Relaxed structures from a DFT study of an In vacancy near the interface of Al2O3 on As-terminated In0.5Ga0.5As(001)

They can include metastable forms and reference structures, such as a clean host or a free molecule. Learned potentials proposed many of the starting structures, and made any amorphous part.

A periodic cell (Al58As56Ga24H4In23O81, charge +1), relaxed in r2SCAN:
246
Lattice="11.849 0 0 0 11.7451 0 -0.5169 -0.4714 31.2563" pbc="T T T"
As 7.93 2.098 0.233
As 4.144 4.834 0.177
H 5.247 5.873 0.347
As 8.268 7.593 0.298
As 3.464 8.881 0.396
As 0.621 6.504 0.551
As 9.577 9.684 0.663
As 2.058 1.35 0.921
As 11.257 4.412 1.211
In 5.808 8.596 1.539
Ga 2.534 10.817 1.456
In 5.755 3.089 1.592
Ga 8.53 0.072 1.814
Ga 2.628 5.886 1.863
Ga 9.188 5.774 1.985
In 11.576 8.551 1.981
As 3.908 1.53 2.689
As 10.186 1.56 2.876
As 1.102 4.362 3.104
As 7.385 4.42 3.137
As 7.149 10.204 3.125
As 4.19 7.207 3.241
As 1.319 10.044 3.38
As 10.009 7.326 3.623
In 11.436 -0.028 4.537
Ga 2.533 2.749 4.468
Ga 8.679 2.73 4.478
In 5.459 11.663 4.486
In 5.682 5.681 4.724
Ga 2.753 8.583 4.736
Ga 8.49 8.812 4.786
In 11.614 5.739 4.905
As 7.168 1.364 5.948
As 1.294 1.3 6.047
As 3.957 4.183 6.007
As 9.91 4.201 6.127
As 4.031 10.186 6.11
As 9.953 10.237 6.132
As 7.191 7.243 6.178
As 1.384 7.223 6.255
Ga 8.54 -0.071 7.531
In 5.609 2.78 7.528
In 11.581 2.787 7.57
Ga 2.717 5.678 7.6
Ga 8.589 5.739 7.588
In 5.628 8.733 7.646
In 11.544 8.727 7.619
Ga 2.662 11.628 7.585
As 9.948 1.335 9.011
As 7.193 4.279 9.022
As 4.05 7.179 9.043
As 4.059 1.318 9.056
As 1.328 4.254 9.051
As 9.959 7.205 9.055
As 1.322 10.169 9.074
As 7.261 10.201 9.06
In 11.554 -0.105 10.527
Ga 2.705 2.805 10.515
Ga 8.616 2.825 10.464
In 11.554 5.716 10.522
Ga 2.68 8.63 10.512
Ga 8.617 8.71 10.535
In 5.676 -0.114 10.578
In 5.629 5.743 10.556
As 1.312 1.386 11.969
As 7.295 1.415 11.991
As 4.059 4.239 12.034
As 9.992 4.203 11.992
As 1.295 7.176 11.981
As 7.238 7.226 11.984
As 4.107 10.053 11.952
As 10.007 10.162 12.018
Ga 2.728 -0.156 13.28
Ga 8.603 5.707 13.374
Ga 8.695 -0.015 13.453
In 5.736 2.848 13.547
Ga 2.615 5.676 13.46
In 11.6 8.663 13.497
In 11.613 2.805 13.573
In 5.685 8.651 13.571
As 4.088 1.238 14.77
As 9.918 7.127 14.846
As 1.378 10.253 14.803
As 3.956 7.115 14.91
As 7.354 10.278 14.865
As 7.281 4.417 15.039
As 10.078 1.334 15.115
As 1.338 4.247 15.112
Ga 8.73 8.776 16.275
Ga 2.811 8.862 16.258
In 5.58 -0.201 16.372
Ga 2.746 2.525 16.396
Ga 8.664 2.917 16.449
In 11.488 5.784 16.463
In -0.132 -0.227 16.608
In 5.481 5.727 16.553
As 0.709 7.977 17.476
As 6.555 7.968 17.494
H 8.41 0.314 17.731
As 4.555 3.51 17.713
As 2.086 0.586 17.78
As 7.304 1.354 17.777
As 10.586 9.46 17.888
As 4.635 9.589 17.858
As 10.005 4.486 18.247
H 1.021 7.679 18.93
Al 3.046 3.948 19.434
O 9.654 -0.23 19.743
O 1.449 4.668 19.762
O 6.925 5.89 19.809
Al -0.136 3.772 19.88
Al 6.964 7.85 19.879
O 0.028 1.986 20.005
Al 8.676 5.704 19.965
Al 1.604 1.083 20.09
Al 7.501 1.749 20.205
O 6.985 9.631 20.16
O 4.575 0.363 20.328
O 8.814 7.484 20.392
Al 10.446 1.051 20.521
Al 8.385 10.671 20.51
O 9.172 2.327 20.567
O 2.791 2.501 20.637
O 3.874 5.16 20.55
Al 5.693 10.844 20.642
O 6.13 2.79 20.746
Al 4.527 1.967 20.8
Al 5.527 5.746 20.864
O 7.189 0.172 20.98
Al 2.189 5.845 21.031
O 5.513 7.52 21.057
O 1.189 -0.067 21.324
O 2.696 7.538 21.348
O 11.182 3.908 21.612
O 8.78 4.959 21.602
O 0.444 6.401 21.593
Al 9.89 8.248 21.646
O -0.255 8.923 21.805
Al 4.207 8.342 21.948
O 9.167 9.867 21.881
Al 9.39 3.337 22.042
O 4.806 10.053 22.028
O 10.562 0.689 22.302
Al 1.147 7.897 22.296
O 6.28 5.136 22.411
Al 0.696 10.43 22.383
O 4.431 2.665 22.539
Al 6.213 3.336 22.494
O 2.063 4.81 22.523
O 7.844 2.584 22.694
Al 0.254 5.008 22.654
Al 2.745 3.235 22.803
Al 7.976 5.89 22.914
O 9.326 7.171 22.989
O 2.028 9.436 22.967
Al 9.791 10.832 23.227
Al -0.363 1.803 23.343
O 1.253 2.504 23.331
Al 4.833 10.994 23.601
O 10.186 2.976 23.705
O 4.185 7.72 23.652
O 5.93 0.768 23.761
O 11.451 10.635 23.87
O 8.539 0.024 24.035
Al 7.531 1.473 24.023
O 1.31 7.371 24
O 3.563 0.508 24.193
O 7.123 7.017 24.231
O 6.132 3.182 24.35
O 8.375 4.855 24.394
O -0.372 5.236 24.352
O 6.189 10.033 24.391
Al 4.665 1.94 24.469
Al 2.714 8.556 24.459
O 9.1 9.436 24.522
Al 8.832 7.717 24.621
O 3.227 3.264 24.675
Al 5.433 7.181 24.761
O 0.117 1.238 24.947
Al 10.018 4.282 24.909
O 3.825 9.962 24.852
Al 7.775 10.45 24.971
Al 6.709 4.674 25.106
Al 1.557 2.308 25.276
O 5.096 5.492 25.277
Al 0.762 6.323 25.273
Al -0.096 11.353 25.469
Al 3.051 -0.364 25.754
O 7.953 1.679 25.811
Al 3.586 4.612 25.812
O 2.296 5.745 25.961
O 9.539 7.066 26.027
Al 5.392 9.831 26.006
O 1.366 10.574 26.078
O 2.525 8.236 26.206
O 4.971 1.969 26.288
O 5.438 8.071 26.3
O 2.477 1.215 26.39
O 0.907 3.465 26.383
O 9.904 3.475 26.479
O 10.45 0.121 26.598
Al 9.565 1.68 26.637
O 7.206 10.219 26.615
Al 6.595 2.352 26.738
O 0.265 7.252 26.718
O 6.882 4.125 26.759
O 4.486 11.072 26.904
Al 1.08 9.011 27.014
Al 10.371 7.825 27.373
O 3.572 3.862 27.461
Al 2.273 6.84 27.483
O 11.195 9.462 27.485
Al 3.539 2.03 27.574
Al 5.282 7.591 28.019
Al 1.102 3.635 28.079
O 3.953 6.43 28.198
Al 10.797 11.07 28.228
Al 9.753 3.693 28.309
O 8.653 8.439 28.307
Al 7.834 10.006 28.259
O 9.399 1.945 28.403
O 6.936 1.976 28.389
Al 6.865 4.85 28.36
O 6.704 6.599 28.438
O 1.84 8.366 28.525
O 1.568 5.423 28.582
Al 4.824 11.185 28.665
O 2.018 2.235 28.774
O 10.416 6.741 28.825
O 4.748 9.11 28.751
O 9.11 11.137 28.793
O 4.513 1.307 28.918
O 11.361 4.071 28.874
O 8.548 4.88 28.86
Al 3.846 4.816 28.979
O 6.618 11.101 29.026
O 0.278 -0.066 29.089
Al 8.529 6.836 29.142
Al 8.032 0.796 29.219
O 5.543 4.074 29.224
O 3.051 11.024 29.248
Al -0.058 5.754 29.395
Al 3.066 9.246 29.455
Al 1.796 0.597 29.613
Al 5.753 2.307 29.691
H 9.593 9.36 30.516

A periodic cell (Al58As56Ga24H4In23O81, charge +1), relaxed in r2SCAN:
246
Lattice="11.849 0 0 0 11.7451 0 -0.5169 -0.4714 31.2563" pbc="T T T"
As 7.944 2.092 0.205
As 4.16 4.761 0.209
As 0.97 0.655 0.294
H 5.263 5.8 0.346
As 8.381 7.641 0.29
As 0.671 6.567 0.434
As 9.699 9.749 0.613
As 3.656 9.487 0.878
As 11.323 4.482 1.196
In 6.154 8.834 1.408
In 5.777 3.036 1.628
Ga 8.66 0.154 1.81
Ga 2.618 5.874 1.78
Ga 2.648 11.67 1.773
In 11.753 8.689 1.873
Ga 9.272 5.87 2.01
As 10.258 1.709 2.884
As 4.091 7.495 2.934
As 4.125 1.48 3.02
As 1.16 4.414 3.111
As 7.429 4.5 3.076
As 7.32 10.324 3.207
As 1.358 10.262 3.34
As 10.173 7.465 3.57
Ga 2.632 2.826 4.526
Ga 8.745 2.861 4.505
In 5.744 5.917 4.532
In 5.652 0.037 4.634
In 11.467 0.091 4.558
Ga 2.778 8.799 4.68
Ga 8.648 8.906 4.791
In 11.701 5.851 4.89
As 4.042 4.406 5.916
As 7.317 1.493 6.041
As 1.352 1.399 6.072
As 9.992 4.328 6.126
As 7.257 7.355 6.118
As 4.131 10.271 6.127
As 1.477 7.36 6.207
As 10.033 10.354 6.179
In 5.675 2.952 7.487
Ga 2.742 -0.024 7.583
Ga 8.637 0.039 7.596
In 11.641 2.894 7.583
Ga 2.794 5.819 7.576
Ga 8.638 5.841 7.57
In 5.705 8.811 7.646
In 11.638 8.829 7.613
As 4.127 1.459 9.018
As 1.4 4.378 9.027
As 7.257 4.391 9.028
As 10.014 7.315 9.03
As 10.037 1.44 9.055
As 4.126 7.273 9.053
As 1.401 10.267 9.082
As 7.32 10.292 9.07
In 11.628 -0.025 10.549
Ga 2.758 2.91 10.501
Ga 8.669 2.919 10.478
In 11.599 5.813 10.503
Ga 2.745 8.722 10.514
Ga 8.675 8.802 10.537
In 5.723 -0.002 10.554
In 5.684 5.829 10.574
As 4.165 10.156 11.943
As 1.374 1.484 11.969
As 7.342 1.498 11.994
As 4.106 4.323 12.04
As 10.043 4.304 11.994
As 1.342 7.263 11.97
As 7.297 7.313 11.988
As 10.063 10.242 12.027
Ga 2.773 -0.075 13.279
Ga 8.642 5.788 13.39
Ga 8.734 0.054 13.459
Ga 2.648 5.757 13.456
In -0.207 8.726 13.505
In -0.201 2.883 13.568
In 5.771 2.917 13.551
In 5.73 8.733 13.562
As 4.123 1.306 14.774
As 1.425 10.319 14.798
As 3.996 7.194 14.9
As 9.959 7.197 14.869
As 7.395 10.338 14.874
As 7.31 4.484 15.043
As 10.112 1.407 15.112
As 1.367 4.323 15.111
Ga 8.767 8.841 16.303
Ga 2.841 8.919 16.266
In 5.604 -0.149 16.364
Ga 2.768 2.596 16.385
Ga 8.685 2.978 16.454
In 11.51 5.833 16.488
In -0.101 -0.17 16.591
In 5.493 5.782 16.55
As 0.747 8.029 17.483
As 6.582 8.006 17.513
H 8.415 0.361 17.71
As 4.549 3.573 17.727
As 2.111 0.649 17.764
As 7.31 1.403 17.751
As 10.634 9.524 17.907
As 4.676 9.642 17.87
As 9.998 4.506 18.243
H 1.08 7.756 18.936
Al 3.006 3.922 19.449
O 9.572 -0.267 19.748
O 1.402 4.631 19.777
O 6.871 5.866 19.825
Al -0.171 3.716 19.87
Al 6.909 7.806 19.913
O -0.015 1.927 19.982
Al 8.629 5.676 19.974
Al 1.571 1.032 20.084
Al 7.445 1.719 20.186
O 6.925 9.571 20.216
O 4.471 0.306 20.348
O 8.773 7.449 20.398
Al 10.385 1.018 20.501
O 9.118 2.303 20.528
Al 8.308 10.635 20.527
O 3.816 5.116 20.592
Al 5.593 10.773 20.612
O 2.743 2.47 20.675
O 6.067 2.755 20.73
Al 4.48 1.91 20.817
O 7.093 0.137 20.931
Al 5.471 5.703 20.884
Al 2.127 5.793 21.073
O 5.446 7.469 21.101
O 1.154 -0.16 21.278
O 2.628 7.47 21.444
O 11.136 3.831 21.6
O 8.728 4.919 21.605
O 0.382 6.347 21.64
Al 9.845 8.204 21.658
O -0.302 8.853 21.853
O 9.127 9.83 21.879
Al 9.33 3.288 22.02
Al 4.141 8.264 22.037
O 4.728 9.982 22.03
O 10.496 0.692 22.281
O 6.232 5.086 22.42
Al 1.075 7.809 22.422
Al 0.672 10.36 22.366
O 4.403 2.598 22.545
Al 6.17 3.287 22.484
O 1.979 4.712 22.535
O 7.789 2.514 22.656
Al 0.18 4.937 22.652
Al 2.698 3.145 22.773
Al 7.916 5.852 22.926
O 9.282 7.115 22.986
O 1.939 9.352 23.061
Al 9.755 10.81 23.204
O 1.234 2.352 23.344
Al 11.404 1.785 23.355
Al 4.802 10.914 23.59
O 10.1 2.953 23.682
O 4.101 7.657 23.749
O 5.9 0.687 23.755
O 11.426 10.685 23.816
O 8.482 -0.041 24.004
Al 7.487 1.416 24.005
O 3.543 0.439 24.146
O 1.213 7.272 24.141
O 6.111 3.1 24.342
O 7.094 7.006 24.251
Al 4.636 1.873 24.446
O 8.312 4.804 24.394
O -0.392 5.108 24.351
O 6.143 9.943 24.384
O 9.075 9.379 24.545
Al 8.82 7.66 24.624
Al 2.58 8.517 24.596
O 3.209 3.225 24.653
Al 5.399 7.126 24.809
Al 9.955 4.246 24.906
O 3.782 9.896 24.881
O -0.064 1.333 25.045
Al 7.73 10.387 24.96
Al 6.686 4.573 25.132
Al 1.513 2.313 25.254
O 5.119 5.421 25.305
Al -0.117 -0.371 25.407
Al 0.804 6.042 25.357
Al 3.027 -0.381 25.698
O 7.936 1.605 25.789
Al 3.607 4.539 25.83
O 9.608 6.89 25.941
O 2.457 5.806 25.963
Al 5.338 9.783 26.009
O 1.363 10.639 25.953
O 2.454 1.209 26.313
O 4.954 1.866 26.271
O 0.957 3.562 26.327
O 5.358 8.025 26.356
O 2.257 8.347 26.373
O 10.343 -0.062 26.507
O 9.875 3.397 26.452
Al 9.57 1.584 26.577
O 7.125 10.217 26.604
Al 6.578 2.247 26.736
O 6.853 4.017 26.776
O 4.399 10.99 26.943
O 0.299 6.611 26.988
Al 10.571 7.489 27.253
O 11.175 9.163 27.307
Al 1.167 9.463 27.392
O 3.539 3.754 27.461
Al 2.183 6.88 27.501
Al 3.516 1.937 27.551
Al 10.665 10.745 28.02
Al 1.091 3.525 28.057
Al 5.24 7.511 28.076
O 3.868 6.412 28.248
Al 9.707 3.618 28.273
O 8.422 8.378 28.332
Al 7.718 9.942 28.258
O 9.409 1.845 28.356
O 6.916 1.895 28.392
Al 6.792 4.731 28.391
O 0.521 11.022 28.413
O 6.629 6.473 28.47
O 1.88 2.016 28.677
O 1.704 5.181 28.718
O 1.801 8.32 28.731
O 9.077 11.032 28.74
Al 4.768 11.105 28.7
O 11.335 4.022 28.781
O 10.32 6.669 28.825
O 4.461 1.225 28.918
O 8.494 4.779 28.853
O 4.719 8.998 28.894
Al 3.645 4.781 28.976
Al 8.453 6.787 29.095
O 6.562 11.052 29.052
Al 8.036 0.73 29.203
O 5.443 3.978 29.226
Al -0.049 5.702 29.254
O 3.033 10.886 29.314
Al 1.606 0.33 29.429
Al 5.705 2.234 29.675
Al 3.08 9.119 29.676
H 9.653 9.399 30.446

A periodic cell (Al58As56Ga24H4In23O81, charge +1), relaxed in r2SCAN:
246
Lattice="11.849 0 0 0 11.7451 0 -0.5169 -0.4714 31.2563" pbc="T T T"
As 7.97 2.088 0.224
As 4.082 4.707 0.167
As 8.143 7.821 0.216
H 5.155 5.762 0.398
As 0.993 0.839 0.451
As 0.374 6.298 0.609
As 3.393 9.403 0.586
As 9.697 9.726 0.616
As 11.727 2.742 1.52
In 5.728 2.955 1.617
In 5.686 8.796 1.599
Ga 8.591 0.028 1.686
In 0.04 8.604 1.722
Ga 2.725 11.483 1.73
Ga 2.456 5.72 1.759
Ga 8.77 6.262 2.05
As 4.187 1.319 3.036
As 10.234 1.399 3.072
As 7.411 4.431 3.064
As 4.117 7.126 3.119
As 1.328 3.986 3.184
As 7.306 10.194 3.177
As 1.433 10.098 3.334
As 10.255 7.414 3.502
Ga 2.81 2.666 4.642
Ga 8.781 2.867 4.55
In 11.703 5.598 4.718
In 5.694 5.727 4.669
Ga 2.827 8.591 4.681
In 11.648 11.581 4.699
In 5.712 11.651 4.66
Ga 8.664 8.755 4.789
As 7.388 1.38 6.032
As 1.441 1.272 6.149
As 4.141 4.179 6.099
As 1.454 7.126 6.126
As 7.278 7.222 6.14
As 4.151 10.13 6.123
As 10.041 4.24 6.167
As 10.047 10.189 6.207
Ga 8.688 -0.074 7.611
In 5.77 2.766 7.595
In 11.692 2.768 7.61
Ga 2.801 5.674 7.589
Ga 8.661 5.755 7.605
In 11.68 8.624 7.594
Ga 2.791 11.557 7.63
In 5.727 8.696 7.656
As 4.133 7.156 9.049
As 4.169 1.293 9.074
As 10.075 1.329 9.072
As 1.423 4.258 9.065
As 7.317 4.28 9.072
As 10.045 7.196 9.069
As 1.417 10.099 9.077
As 7.344 10.187 9.074
In 11.667 -0.157 10.545
Ga 2.795 2.786 10.521
Ga 8.718 2.816 10.512
In 11.627 5.694 10.54
Ga 2.771 8.598 10.533
Ga 8.699 8.706 10.55
In 5.762 -0.139 10.607
In 5.7 5.724 10.575
As 1.395 1.368 11.975
As 7.37 1.404 12.011
As 4.128 4.223 12.049
As 10.073 4.198 12.032
As 1.365 7.158 11.992
As 7.308 7.22 11.991
As 4.18 10.036 11.972
As 10.081 10.153 12.035
Ga 2.797 -0.172 13.295
Ga 8.658 5.702 13.393
Ga 8.762 -0.025 13.473
Ga 2.671 5.656 13.472
In -0.186 8.641 13.506
In -0.167 2.776 13.59
In 5.797 2.83 13.563
In 5.753 8.635 13.588
As 4.138 1.232 14.783
As 1.424 10.245 14.804
As 4.005 7.108 14.912
As 9.967 7.127 14.861
As 7.411 10.271 14.879
As 7.321 4.416 15.048
As 10.121 1.333 15.136
As 1.384 4.237 15.125
Ga 8.78 8.773 16.298
Ga 2.849 8.852 16.255
In 5.625 -0.209 16.375
Ga 2.782 2.515 16.403
Ga 8.695 2.924 16.467
In 11.523 5.774 16.477
In -0.096 -0.241 16.609
In 5.511 5.718 16.564
As 0.752 7.966 17.484
As 6.584 7.967 17.495
As 4.558 3.522 17.735
H 8.421 0.33 17.759
As 2.107 0.578 17.778
As 7.312 1.367 17.779
As 10.634 9.453 17.91
As 4.66 9.587 17.852
As 9.988 4.503 18.245
H 1.076 7.676 18.936
Al 3.01 3.95 19.43
O 9.627 -0.239 19.749
O 1.41 4.67 19.758
O 6.884 5.893 19.815
Al -0.17 3.769 19.879
Al 6.929 7.853 19.888
O -0.014 1.984 19.98
Al 8.637 5.709 19.966
Al 1.562 1.079 20.071
Al 7.452 1.758 20.211
O 6.948 9.631 20.173
O 4.535 0.358 20.332
O 8.779 7.487 20.392
Al 10.405 1.057 20.519
Al 8.347 10.676 20.514
O 9.125 2.332 20.559
O 2.744 2.493 20.605
O 3.828 5.16 20.555
Al 5.653 10.841 20.647
O 6.072 2.79 20.747
Al 4.471 1.962 20.802
Al 5.479 5.751 20.862
O 7.149 0.176 20.976
Al 2.143 5.84 21.035
O 5.468 7.524 21.059
O 1.13 -0.076 21.295
O 2.654 7.53 21.362
O 11.139 3.9 21.608
O 8.736 4.964 21.602
O 0.398 6.403 21.592
Al 9.85 8.25 21.65
O -0.297 8.917 21.806
O 9.128 9.868 21.882
Al 9.338 3.337 22.039
Al 4.162 8.339 21.962
O 4.756 10.051 22.028
O 10.503 0.722 22.304
Al 1.104 7.895 22.306
O 6.228 5.142 22.409
Al 0.652 10.428 22.367
O 4.363 2.67 22.533
Al 6.149 3.342 22.49
O 1.999 4.798 22.524
Al 0.193 5.014 22.648
O 7.783 2.59 22.685
Al 2.687 3.235 22.834
Al 7.918 5.898 22.911
O 9.274 7.172 22.987
O 1.98 9.436 22.968
Al 9.736 10.847 23.222
Al 11.418 1.818 23.367
O 1.206 2.473 23.354
Al 4.771 10.996 23.597
O 5.859 0.774 23.742
O 10.123 3.001 23.704
O 4.133 7.727 23.67
O 11.405 10.667 23.839
O 8.459 0.021 24.003
Al 7.46 1.47 24.003
O 1.261 7.374 24.014
O 3.499 0.513 24.193
O 7.07 7.04 24.232
O 6.06 3.188 24.34
O 11.428 5.243 24.345
O 8.305 4.863 24.388
O 6.13 10.04 24.389
Al 4.604 1.941 24.47
Al 2.655 8.566 24.478
O 9.049 9.437 24.53
Al 8.782 7.718 24.619
O 3.176 3.275 24.682
Al 5.384 7.199 24.783
Al 9.954 4.314 24.903
O 3.77 9.97 24.854
O 0.013 1.28 25.001
Al 7.722 10.454 24.97
Al 6.648 4.671 25.102
Al 1.489 2.32 25.294
O 5.051 5.506 25.284
Al 0.728 6.304 25.278
Al -0.167 -0.382 25.45
Al 2.983 -0.357 25.751
O 7.87 1.691 25.785
Al 3.546 4.622 25.819
O 2.268 5.762 25.973
O 9.503 7.014 25.999
Al 5.328 9.848 26.004
O 1.304 10.568 26.018
O 2.466 8.256 26.234
O 4.911 1.964 26.289
O 5.368 8.088 26.328
O 10.23 0.043 26.439
O 2.416 1.226 26.393
O 0.858 3.511 26.372
O 9.838 3.48 26.456
Al 9.495 1.677 26.574
O 7.128 10.23 26.608
Al 6.531 2.355 26.739
O 0.239 7.207 26.743
O 6.815 4.128 26.758
O 4.412 11.078 26.909
Al 1.027 9.043 27.023
Al 10.348 7.762 27.34
O 11.1 9.414 27.387
O 3.542 3.868 27.462
Al 2.186 6.851 27.509
Al 3.479 2.039 27.581
Al 10.628 11.017 28.048
Al 1.022 3.666 28.073
Al 5.185 7.617 28.053
O 3.871 6.444 28.241
O 9.338 1.926 28.348
Al 9.686 3.687 28.281
O 8.569 8.43 28.282
Al 7.73 9.987 28.25
O 6.876 1.988 28.395
Al 6.792 4.867 28.352
O 6.619 6.612 28.456
O 0.212 -0.029 28.562
O 1.513 5.415 28.607
O 1.758 8.398 28.561
O 9.017 11.116 28.75
Al 4.722 11.2 28.673
O 1.943 2.271 28.76
O 8.481 4.886 28.838
O 10.356 6.736 28.827
O 4.627 9.137 28.792
O 4.458 1.325 28.932
O 11.284 4.07 28.867
Al 3.772 4.813 28.986
O 6.53 11.101 29.023
Al 8.479 6.832 29.11
Al 7.971 0.787 29.183
O 5.492 4.086 29.241
O 2.902 11.098 29.206
Al 1.538 0.615 29.435
Al -0.12 5.746 29.465
Al 2.947 9.324 29.504
Al 5.697 2.322 29.696
H 9.537 9.465 30.426

A periodic cell (Al58As56Ga24H4In23O81, charge +2, net moment 1 μB), relaxed in r2SCAN:
246
Lattice="11.849 0 0 0 11.7451 0 -0.5169 -0.4714 31.2563" pbc="T T T"
As 0.748 0.813 0.308
As 7.955 2.073 0.266
As 3.936 4.662 0.337
As 8.181 7.623 0.291
As 0.568 6.324 0.512
As 10.688 4.487 0.585
H 4.972 5.751 0.579
As 9.634 9.62 0.598
As 3.456 9.362 0.678
In 5.821 8.697 1.542
Ga 8.561 -0.022 1.614
In 5.699 3 1.65
Ga 2.554 11.465 1.612
As 0.128 2.7 1.877
Ga 9.069 5.844 1.94
In 11.674 8.51 1.887
Ga 2.364 5.668 2.188
As 4.082 1.327 2.961
As 10.177 1.388 2.987
As 7.402 4.379 3.116
As 4.182 7.184 3.159
As 7.319 10.189 3.152
As 1.405 10.054 3.289
As 10.219 7.19 3.58
In 0.374 5.539 4.333
Ga 8.821 2.877 4.531
In 5.717 -0.06 4.591
In 5.763 5.751 4.642
In 11.64 11.598 4.597
Ga 2.891 8.645 4.692
Ga 8.715 8.745 4.724
Ga 3.07 2.52 4.842
As 10.307 4.324 5.906
As 7.417 1.388 5.993
As 1.423 1.277 6.11
As 4.198 4.246 6.12
As 1.506 7.162 6.102
As 7.342 7.239 6.113
As 4.207 10.18 6.113
As 10.077 10.203 6.149
Ga 8.837 5.766 7.437
In 11.697 2.834 7.544
In 11.716 8.651 7.526
Ga 8.713 -0.07 7.555
In 5.847 2.781 7.58
Ga 2.812 5.734 7.594
In 5.782 8.707 7.618
Ga 2.836 11.587 7.602
As 4.203 1.334 9.039
As 10.108 1.353 9.008
As 1.454 4.273 9.038
As 7.441 4.33 8.964
As 4.189 7.187 9.035
As 10.1 7.219 9.009
As 1.45 10.127 9.029
As 7.386 10.202 9.046
Ga 8.758 2.841 10.444
In -0.149 -0.127 10.483
Ga 2.836 2.821 10.487
In 5.791 5.734 10.498
In 11.665 5.727 10.49
Ga 2.813 8.643 10.487
Ga 8.745 8.715 10.497
In 5.79 -0.117 10.551
As 1.426 1.394 11.931
As 1.396 7.209 11.942
As 4.209 10.079 11.943
As 7.385 1.441 11.951
As 10.099 4.233 11.978
As 4.19 4.255 11.999
As 7.354 7.24 11.952
As 10.12 10.178 11.989
Ga 2.82 -0.13 13.257
Ga 8.761 -0.007 13.39
Ga 2.722 5.716 13.385
Ga 8.693 5.722 13.356
In -0.146 2.806 13.515
In 5.832 2.853 13.533
In -0.161 8.664 13.474
In 5.788 8.661 13.528
As 4.172 1.237 14.776
As 9.995 7.146 14.839
As 1.486 10.257 14.788
As 7.441 10.288 14.836
As 4.042 7.143 14.858
As 10.09 1.388 15.037
As 1.384 4.322 15.02
As 7.352 4.444 15.018
Ga 2.861 2.719 16.236
Ga 2.892 8.84 16.24
Ga 8.791 8.782 16.268
In 5.687 -0.206 16.36
In -0.248 11.444 16.415
Ga 8.7 2.955 16.461
In 5.541 5.762 16.507
In 11.529 5.792 16.476
As 0.778 7.982 17.47
As 6.615 7.981 17.504
As 1.7 0.996 17.617
As 4.573 3.599 17.694
H 8.45 0.363 17.761
As 7.33 1.39 17.774
As 4.703 9.581 17.84
As 10.652 9.468 17.89
As 10.002 4.507 18.25
H 1.095 7.72 18.928
Al 3.02 3.967 19.411
O 9.605 -0.251 19.762
O 1.409 4.66 19.765
O 6.873 5.904 19.828
Al -0.16 3.746 19.885
Al 6.913 7.846 19.918
O 0.002 1.95 19.975
Al 8.63 5.713 19.987
Al 1.588 1.053 20.077
Al 7.437 1.754 20.22
O 6.93 9.617 20.201
O 4.489 0.318 20.313
O 8.775 7.49 20.401
Al 10.392 1.052 20.516
O 9.116 2.332 20.542
O 2.771 2.444 20.459
Al 8.324 10.671 20.535
O 3.816 5.154 20.564
O 6.037 2.769 20.736
Al 5.622 10.816 20.663
Al 4.452 1.92 20.818
Al 5.464 5.751 20.879
O 7.113 0.17 20.967
Al 2.126 5.833 21.054
O 5.443 7.519 21.093
O 1.174 -0.155 21.24
O 2.628 7.511 21.43
O 11.142 3.854 21.613
O 8.727 4.964 21.62
O 0.373 6.39 21.608
Al 9.837 8.24 21.675
O -0.313 8.894 21.848
O 9.118 9.867 21.898
Al 9.313 3.326 22.035
Al 4.136 8.312 22.037
O 4.728 10.032 22.05
O 10.52 0.747 22.293
O 6.215 5.128 22.41
Al 1.072 7.852 22.403
Al 0.649 10.404 22.367
O 4.328 2.665 22.519
Al 6.131 3.331 22.484
O 1.97 4.78 22.534
Al 0.16 5.003 22.649
O 7.76 2.563 22.658
Al 7.895 5.898 22.942
Al 2.709 3.278 22.951
O 9.27 7.16 23.002
O 1.923 9.398 23.051
Al 9.724 10.833 23.245
Al 11.395 1.862 23.368
O 1.236 2.432 23.383
Al 4.769 10.971 23.616
O 5.865 0.755 23.746
O 10.072 3.007 23.696
O 4.091 7.716 23.746
O 11.407 10.722 23.828
O 8.461 0.024 24.024
Al 7.455 1.476 24.022
O 1.216 7.296 24.109
O 3.516 0.512 24.174
O 7.072 7.076 24.235
O 6.068 3.157 24.334
O 11.429 5.167 24.344
O 8.276 4.854 24.412
O 6.114 10.022 24.412
Al 4.625 1.923 24.495
Al 8.791 7.719 24.635
Al 2.565 8.562 24.587
O 9.044 9.443 24.551
O 3.223 3.31 24.713
Al 5.385 7.19 24.816
Al 9.929 4.304 24.924
O 3.743 9.961 24.888
Al 7.702 10.454 24.994
O -0.085 1.387 25.051
Al 6.655 4.611 25.156
Al 1.469 2.361 25.294
O 5.106 5.488 25.318
Al 0.793 6.092 25.348
Al -0.165 -0.313 25.42
Al 2.995 -0.312 25.723
O 7.869 1.655 25.823
Al 3.606 4.628 25.895
O 2.447 5.884 25.98
O 9.554 6.956 25.968
Al 5.303 9.847 26.033
O 1.321 10.739 25.996
O 2.431 1.288 26.341
O 4.926 1.944 26.31
O 0.936 3.659 26.308
O 2.206 8.423 26.349
O 5.314 8.087 26.355
O 10.287 0.004 26.509
O 9.828 3.447 26.463
Al 9.513 1.645 26.599
O 7.094 10.263 26.631
Al 6.541 2.305 26.808
O 6.782 4.072 26.806
O 0.271 6.69 26.945
O 4.381 11.093 26.93
Al 10.556 7.535 27.263
O 11.12 9.232 27.299
Al 1.108 9.532 27.38
O 3.505 3.841 27.518
Al 2.128 6.967 27.508
Al 3.48 2.022 27.588
Al 1.058 3.632 28.04
Al 10.591 10.803 28.028
Al 5.187 7.599 28.087
Al 9.655 3.678 28.308
O 3.81 6.504 28.296
Al 7.661 10.005 28.297
O 9.35 1.903 28.37
Al 6.72 4.808 28.418
O 8.359 8.442 28.396
O 6.869 2.026 28.481
O 6.565 6.548 28.463
O 0.42 11.103 28.47
O 1.82 2.117 28.679
O 11.303 4.087 28.731
O 1.653 5.275 28.735
O 1.744 8.421 28.697
Al 4.719 11.202 28.696
O 8.437 4.866 28.829
O 4.672 9.141 28.824
O 9.021 11.093 28.765
O 10.306 6.735 28.851
O 4.424 1.321 28.953
Al 3.579 4.874 29.052
Al 8.407 6.833 29.115
O 6.517 11.164 29.051
Al 7.984 0.797 29.23
O 2.933 11.031 29.247
O 5.376 4.094 29.32
Al -0.105 5.727 29.336
Al 1.507 0.459 29.404
Al 3.027 9.257 29.618
Al 5.636 2.338 29.754
H 9.56 9.293 30.423
